[DFT (r2SCAN)] PdIrO4 (space group P2/m, monoclinic), non-spin-polarized: ΔH_f = -0.71 eV atom⁻¹
[DFT (r2SCAN)] Gd2RuCd (space group Fm-3m): site magnetic moment (max.) = 7.22 μ_B, saturation magnetisation μ_0M_s = 1.82 T, magnitude of the spin polarisation P at the Fermi energy = 9 %
[a learned potential (on structures that it relaxed and DFT didn't)] Gd3InO6 (space group Ia-3, cubic), ion: H, by: interstitial, directions: 3: energy barrier for interstitial hydrogen migration in three dimensions from a machine-learned interatomic potential = 0.921 eV
[r2SCAN+rVV10] Ce2SeS (space group P4/mmm, tetragonal): ΔH_f = -2.22 eV atom⁻¹
[DFT (r2SCAN)] Fe5Ga3(110) surface (space group Cmmm, orthorhombic): work function φ = 4.49 eV
[hybrid DFT (HSE06)] ZnBeGe2N4 (space group Pc, monoclinic): theoretical direct gap E_g^dir = 3.94 eV
[DFT (r2SCAN)] HgInAlO4 (space group Imma, orthorhombic): net magnetization = 0.00 μB/atom
[r2SCAN+rVV10] Rb2AuCd (space group Cmcm, orthorhombic): ΔH_f = -0.13 eV atom⁻¹
[DFT (r2SCAN)] B8 AlP: V/N = 16.0 Å3/atom
[DFT (r2SCAN)] NaGeSbO5 (space group C2/c), (110) surface: E_surf = 1.25 J/m²
[DFT (r2SCAN)] Sr4ZrN4 (space group P-1): V/N = 19.8 Å3/atom
[DFT (r2SCAN)] Ti8Pd30Hg2C (space group I4/mmm), no spin: V/N = 14.9 Å3/atom
[DFT (r2SCAN)] LiSi2N3(110) surface (space group Cmc21, orthorhombic): ionisation energy = 5.68 eV
[DFT (r2SCAN)] Y2HgO4 (space group C2/m), (001) surface: E_surf = 0.64 J/m²
[DFT (r2SCAN)] Ga2Si2O7 (space group P21/c, monoclinic): mass per unit volume = 4.24 g cm⁻³, E_hull (compound itself excluded from the hull) = 32 meV/atom, energy of cohesion = 5.74 eV atom⁻¹
[DFT (r2SCAN)] Pd2AgAl (space group Fm-3m), (211) surface: work function φ = 4.47 eV
[DFT (r2SCAN)] Y2ZrN3 (space group I4/mmm, tetragonal): mass per unit volume = 6.31 g cm⁻³, E_hull (compound itself excluded from the hull) = 33 meV/atom, energy of cohesion = 6.66 eV atom⁻¹, total DOS at the Fermi energy = 0.18 per eV per atom
[DFT (r2SCAN)] Fe2MnAl (space group I4/mmm, tetragonal): spin polarization of the current (negative for minority spin) = 0.00 %, minimum plasma frequency over all directions = 1.63 eV, max. eigenvalue of the ω_p tensor = 2.62 eV, ρλ = 18.6 10⁻¹⁶ Ω m², (ρλ)_min (best transport axis) = 14.5 10⁻¹⁶ Ω m², ρ × λ (worst-case axis) = 42.2 10⁻¹⁶ Ω m²
[hybrid DFT (HSE06)] Ti2VO4 (space group C2/m): ΔH_f = -2.90 eV atom⁻¹
[the study of adsorption in HSE06+D4 (starting from r2SCAN's structures)] Ag2HgSiSe2S2 (space group C2), (100) surface: ΔE_ads(CO) at the HSE06-D4 level = -0.28 eV
[DFT (r2SCAN)] TaPd5 (space group C2/m, monoclinic): mass per unit volume = 13.05 g cm⁻³, E_hull (compound itself excluded from the hull) = -8 meV/atom, energy of cohesion = 5.14 eV atom⁻¹, total DOS at the Fermi energy = 0.40 per eV per atom
[DFT (r2SCAN)] Ti6N (space group R-3): G = 55 GPa, elastic modulus (E) = 146 GPa
[DFT (r2SCAN)] Sm8Pd7TlSb16 (space group I-4m2, tetragonal) (remark: 4f moments left out): net magnetization = 0.00 μB/atom
[DFT (r2SCAN)] Hf3IrN (space group Cmcm, orthorhombic): ΔH_f = -1.33 eV atom⁻¹
[DFT (r2SCAN)] Ca24Mg7SnO32 (space group Fmmm, orthorhombic): mass per unit volume = 3.53 g cm⁻³, E_hull (compound itself excluded from the hull) = 105 meV/atom, energy of cohesion = 5.45 eV atom⁻¹
[DFT (r2SCAN)] Nb5N6 (space group P63/mcm, hexagonal): G = 165 GPa, elastic modulus (E) = 416 GPa
[r2SCAN+rVV10] Ag2HgSiSe4 (space group Pc, monoclinic): theoretical bandgap energy = 0.82 eV
[DFT (r2SCAN)] FePd2Au (space group P4/mmm, tetragonal): net magnetization = 0.97 μB/atom
[DFT (r2SCAN)] K2Ca2Si2O7 (space group P63/mcm, hexagonal): net magnetization = 0.00 μB/atom
[DFT (r2SCAN)] Ir2Ge5 (space group C2/c, monoclinic), Li interstitial defect: single-atom lithium binding energy in the host = 0.17 eV, insertion voltage V_ins (one Li atom added) = 0.17 V, relaxation volume of one Li interstitial = 13.2 Å^3, net spin moment change of the simulation cell after inserting one lithium atom = 0.00 μ_B
[TASK] NaBC (space group P63/mmc, hexagonal): theoretical TASK band gap indirectness (E_dir − E_g) = 0.57 eV
[DFT (r2SCAN)] LaScCu4 (space group P6/mmm, hexagonal): net magnetization = 0.00 μB/atom